1. amorphous Ga2O3, Ga atom (neighbours O at 1.88, 1.89, 1.95, 1.98 and 2.04 Å; nearest metal Ga at 2.84 Å; 3.56 Å from the defect) at an O vacancy (charge +1; the missing O was bonded to 3 Ga; nearest metals Ga at 1.8 Å, Ga at 1.8 Å, Ga at 1.9 Å, Ga at 3.4 Å and Ga at 3.5 Å): LAK on r2SCAN geometries (remark: not checked against measurements; a learned potential made the glass; the isotropic part lacks core polarization; this form is never the stable one in HSE06) isotropic hyperfine coupling a_iso of gallium-69 31.0 MHz, principal hyperfine parameter Aii(⁶⁹Ga), smallest by absolute value 28.6 MHz, intermediate-magnitude principal value of the ⁶⁹Ga hyperfine tensor 29.0 MHz, principal ⁶⁹Ga HFCC (largest in magnitude) 35.4 MHz